compound  space group  case  theory  remark  result
AlGaHf2  Cmmm  -1% isotropic strain within the (010) plane  LDA  doubtful  Fermi velocity averaged over the Fermi surface 4.542 10⁵ m/s
NbW3C2N2  Pmm2  -  r²SCAN  -  cell volume per atom 10.5 Å3/atom